DFT results

Within HSE06, the neutral point defect Ge_{i} in SiGe (space group Amm2, No. 38) (biaxially strained by +1.5% in the (10-10) plane, cell of 32 atoms) is found to have a calculated gap between filled and empty levels of 0.161 eV. The neutral point defect Sb_{As} in Ga5PAs2Sb2 (space group I-4m2, No. 119) (supercell of 30 atoms) was studied in LDA, where its calculated gap between filled and empty levels equals 0.041 eV. Within PBEsol, Te substituting for Br in Rb2SeBr4 (space group I4/mmm) (1 in 16) is found to have a calculated gap between filled and empty levels of 0.431 eV. Within r2SCAN, In7P3AsSb3 (space group Cm, No. 8) is found to have a calculated gap between filled and empty levels of 0.000 eV. LuAl3C3 (space group P63/mmc) was studied in WC+SOC, where its calculated gap between filled and empty levels equals 0.000 eV. RbH4VO2F4 (space group C2/c, No. 15) was studied in HSE06, where its calculated gap between filled and empty levels equals 3.733 eV and its largest spin moment on one atom equals 1.876 μB. The point defect Al_{Fe} in PdFeCl4 (palladium iron chloride) (space group I-4, No. 82) (site fraction 1/4) was studied in r2SCAN, where its calculated gap between filled and empty levels equals 0.044 eV. Within PBEsol, the point defect P_{As} (site 1 of 6) in In5Ga3As8 (indium gallium arsenide) (space group Pmm2, No. 25) (site fraction 1/16) is found to have a calculated gap between filled and empty levels of 0.000 eV. Within HSE06, a sheet of CuF3 (remark: doubtful: two programs disagree under PBEsol) is found to have a calculated gap between filled and empty levels of 3.781 eV. Ti substituting for Ge in stannite Cu2CdGeSe4 (space group I-42m) (1 in 4) was studied in PBEsol, where its calculated gap between filled and empty levels equals 0.181 eV. The point defect Bi_{Sn} in TiSn3S7Se (space group R3m, No. 160) (site fraction 1/6) was studied in r2SCAN, where its calculated gap between filled and empty levels equals 0.000 eV. The point defect Pb_{As} in cadmium diarsenide (space group I4_122, No. 98) (site fraction 1/16) was studied in HLE17, where its calculated gap between filled and empty levels equals 0.065 eV. Within HSE06, In2Ga3As3Sb2 (space group Cm) is found to have a calculated gap between filled and empty levels of 0.191 eV. Within DD-r2SCANH, the point defect S_{O} in BaCuO6I (space group P312, No. 149) (doped with 4.17% sulfur) is found to have a calculated gap between filled and empty levels of 2.035 eV, a net spin moment of the cell of 6 μB and a largest spin moment on one atom of 1.112 μB. Within HSE06, the neutral point defect V_{Al} (site 4 of 4) in InAl2As3 (indium aluminum arsenide) (space group P3m1, No. 156) (supercell of 36 atoms) is found to have a calculated gap between filled and empty levels of 0.000 eV and a largest spin moment on one atom of 0.091 μB. Within HSE06, the point defect N_{O} (site 11 of 14) in lanthanum disilicate (space group P1, No. 1) (site fraction 1/28) is found to have a calculated gap between filled and empty levels of 2.849 eV, a net spin moment of the cell of 1 μB and a largest spin moment on one atom of 0.591 μB. Within r2SCAN, the neutral point defect V_{Al} (site 2 of 2) in In2GaAlSb4 (indium gallium aluminum antimonide) (space group Pm, No. 6) (supercell of 32 atoms) is found to have a calculated gap between filled and empty levels of 0.000 eV. The point defect S_{O} (next to 2 Bi and 1 In) in InBiO4 (indium bismuth oxide) (space group Cmmm, No. 65) (site fraction 1/16) was studied in mBJ (remark: doubtful: the k-points may have missed a band edge, or a crossing of bands), where its calculated gap between filled and empty levels equals 0.025 eV. Within r2SCAN, the point defect Sb_{Sn} in Pb3SnSe2Te2 (space group P4mm, No. 99) (site fraction 1/4) is found to have a calculated gap between filled and empty levels of 0.000 eV. Be substituting for Hg in zinc-blende HgSe (space group F-43m) (1 in 16) was studied in HSE06, where its calculated gap between filled and empty levels equals 0.030 eV. Within r2SCAN, the point defect Cr_{Ca} (11-fold site) in Ca3SiO (space group Imma, No. 74) (site fraction 1/18) is found to have a calculated gap between filled and empty levels of 0.000 eV. The point defect Y_{Hf} (site 3 of 3) in Hf5RuZn4 intermetallic (space group P4/mmm, No. 123) (doped with 4% yttrium) was studied in PBEsol, where its calculated gap between filled and empty levels equals 0.000 eV. The neutral point defect V_{Rb} in RbNa2Au3Bi2 intermetallic (space group R-3m, No. 166) (supercell of 32 atoms) was studied in PBEsol+D3(BJ), where its calculated gap between filled and empty levels equals 0.000 eV. The point defect Ba_{Na} in sodium hexafluorobismuthate (space group R-3, No. 148) (site fraction 1/4) was studied in HSE06 (remark: doubtful: a missing or small moment may come from starting with too little spin, or none), where its calculated gap between filled and empty levels equals 0.000 eV, its net spin moment of the cell equals 0.000 μB and its largest spin moment on one atom equals 0.000 μB. The point defect Nb_{Si} (site 1 of 2) in silicon dioxide (space group C2/c, No. 15) (site fraction 1/18) was studied in RS-DDH, where its calculated gap between filled and empty levels equals 5.274 eV, its net spin moment of the cell equals 1 μB and its largest spin moment on one atom equals 0.504 μB. The neutral point defect V_{Sb} (site 2 of 4) in InAlPSb (space group P1, No. 1) (supercell of 32 atoms) was studied in r2SCAN, where its calculated gap between filled and empty levels equals 0.000 eV. The point defect Au_{Bi} (next to 3 S) in Bi3Te2S (space group P-3m1, No. 164) (site fraction 1/18) was studied in PBEsol, where its calculated gap between filled and empty levels equals 0.000 eV. Within HSE06, the point defect Mo_{P} in silver tetrathiophosphate (space group Pmn2_1, No. 31) (site fraction 1/4) is found to have a calculated gap between filled and empty levels of 0.940 eV, a net spin moment of the cell of 1 μB and a largest spin moment on one atom of 0.662 μB. The neutral point defect V_{O} (next to 1 Ge) in melilite-type Ba2FeGe2O7 (supercell of 48 atoms) was studied in HISS, where its calculated gap between filled and empty levels equals 3.413 eV, its net spin moment of the cell equals 16 μB and its largest spin moment on one atom equals 3.492 μB. The point defect Mg_{As} in AsP (space group P2_1/m, No. 11) (site fraction 1/16) was studied in HSE06+D3(BJ), where its calculated gap between filled and empty levels equals 0.000 eV. Within vdW-DF3-opt1, the neutral point defect Cu_{i} in In5AlAs6 (indium aluminum arsenide) (space group R3, No. 146) (supercell of 24 atoms) is found to have a calculated gap between filled and empty levels of 0.000 eV. The point defect Cr_{Sn} in Ruddlesden–Popper Ba3Sn2O7 (site fraction 1/4) was studied in HSE06, where its calculated gap between filled and empty levels equals 2.239 eV, its net spin moment of the cell equals 2 μB and its largest spin moment on one atom equals 2.040 μB.